First-principles data

Within r2SCAN ΔSCF on r2SCAN+rVV10 geometries, a surface O atom (bonded to H and Si, and to Hf of the adsorbate; level with the adsorbate-free surface's top heavy atom) beside reacted Hf(OEt)4 (turned into C8H21HfO4 (with H from the slab, on O)) on low-cristobalite SiO₂ (101) facet terminated by single silanols at 4.9/nm² (coverage = 0.61/nm2) (remark: its lab check passed, but had no case like this; other products may be lower) is found to have a core-level O 1s binding energy (from the vacuum level of the adsorbate-free surface, calibrated to one measured line) of 538.90 eV, a core-level O 1s binding-energy shift (relative to the substrate's own line) of 0.93 eV, an initial-state part of the O 1s shift (relative to the substrate's own line) of 0.76 eV and a final-state (screening) part of the O 1s shift (relative to the substrate's own line) of 0.17 eV.

A surface O atom (bonded to H and Al, and to Sn of the adsorbate; 0.2 Å below the adsorbate-free surface's top heavy atom) beside intact adsorbed SnCl4 on amorphous Al₂O₃ with a surface OH density of 7.2 nm⁻² (coverage = 0.90/nm2) was studied in r2SCAN ΔSCF on r2SCAN+rVV10 geometries (remark: its lab check passed, but had no case like this; one small patch, and a learned potential made the glass; the surface is metastable, as it has a lower form), where its core-level O 1s binding energy (from the vacuum level of the adsorbate-free surface, calibrated to one measured line) equals 537.52 eV, its core-level O 1s binding-energy shift (relative to the substrate's own line) equals 1.49 eV, its initial-state part of the O 1s shift (relative to the substrate's own line) equals 1.13 eV and its final-state (screening) part of the O 1s shift (relative to the substrate's own line) equals 0.36 eV.